[vdW-DF3-opt1] technetium phosphide (TcP₃) (#62), (010) facet, 4.6 Å film: work function Φ = 4.54 eV
[r²SCAN+SOC] AuZn5 (P21/m), (010) surface, 12.0 Å film: work function Φ = 4.09 eV
[TM] MoGeSi (#123), (110) facet, 9.2 Å film: work function Φ = 4.25 eV
[PBEsol] intermetallic CrFe₂Rh (#139), (100) facet, 3.6 Å film: work function Φ = 4.66 eV
[BEEF-vdW] silver tin selenide (Ag₄SnSe₅) (#87), (001) facet, 8.2 Å film: work function Φ = 5.21 eV
[WC] intermetallic SrScSn (#129), (100) facet, 11.9 Å film: work function Φ = 3.18 eV
[r²SCAN+rVV10] intermetallic AuCu₃Al₂ (#141), (001) facet, 23.0 Å film: work function Φ = 4.69 eV
[PBEsol] intermetallic Nb₃In (#123), (110) facet, 7.2 Å film: work function Φ = 4.66 eV
[PBEsol] intermetallic Ba₅Mg (#123), (110) facet, 9.2 Å film: work function Φ = 2.45 eV
[optPBE-vdW] intermetallic YZr₅In₆ (#71), (001) facet, 6.7 Å film: work function Φ = 4.02 eV
[PBEsol] ordered Hf₂Ge₀.₅Si₀.₅ (#124), (101) facet, 10.2 Å film: work function Φ = 3.58 eV
[BEEF-vdW] intermetallic ZrTiAg, (101) slab, about 10 Å thick, with Li for the outermost Ag (remark: doubtful): work function Φ = 3.48 eV
[r²SCAN+rVV10] TaMo3Se8 (Pm), sheet, 1 layer: work function Φ = 5.49 eV
[PBEsol] scandium nickel silicide (Sc₂Ni₆Si), (100) slab, about 8 Å thick (on the ordered crystal's own axes), with Pt for the outermost Ni: work function Φ = 4.62 eV
[BEEF-vdW] rhodium indium selenide (Rh₄InSe₈) (#216), (001) facet, 10.5 Å film: work function Φ = 5.47 eV
[LDA] Sr3Ca4Zn (P4/mmm), (110) surface, 5.5 Å film (remark: doubtful): work function Φ = 1.48 eV
[HSE06] intermetallic SrAg₂Zn (#166), (11-20) facet, 6.8 Å film: work function Φ = 3.47 eV
[r²SCAN+SOC] Heusler GaCu₂Sc, (110) facet, 10.8 Å film: work function Φ = 3.95 eV
[LDA] platinum oxide (Pt₃O₄) (#223), (111) facet, 8.1 Å film: work function Φ = 5.80 eV
[PBEsol] intermetallic MnPtAl (#194), (11-20) facet, 8.6 Å film: work function Φ = 4.85 eV
[PBEsol] FeAuZn (P4/nmm), (101) surface, 11.3 Å film: work function Φ = 4.44 eV
[PBEsol] intermetallic Ti₅In (#38), (010) facet, 7.3 Å film: work function Φ = 3.46 eV
[r²SCAN+D3(BJ)-ATM] copper phosphide (Cu₅P₂) (#72), (010) facet, 11.1 Å film: work function Φ = 4.53 eV
[rVV10] TaSn3S6Se2 (Pm), sheet, 1 layer (remark: doubtful): work function Φ = 5.55 eV
[WC] intermetallic NiCu₂Al (#119), (100) facet, 7.2 Å film: work function Φ = 4.62 eV
[HSE12] intermetallic MnCu₂Zn₆ (#12), (010) facet, 5.7 Å film (remark: not the ground state): work function Φ = 4.15 eV
[WC] ScAuZnAl, (110) film, about 9 Å thick, with Cd for the outermost Zn: work function Φ = 3.92 eV
[HSE06] tantalum arsenide (TaAs₂), (101) slab, about 10 Å thick, with Si for the outermost As: work function Φ = 4.92 eV
[PBEsol] hafnium zirconium tantalum selenide (HfZrTa₂Se₈), atomically thin sheet: work function Φ = 4.91 eV
[HSE06] intermetallic IrRhCoAl₃ (#99), (110) facet, 6.2 Å film (remark: doubtful): work function Φ = 4.81 eV
[vdW-DF-cx] MoSi2-type AlAu₂ (#139), (100) facet, 11.7 Å film: work function Φ = 4.47 eV
[r2SCAN] ScRuIn (P-62m), (10-10) surface, 4.4 Å film: work function Φ = 3.98 eV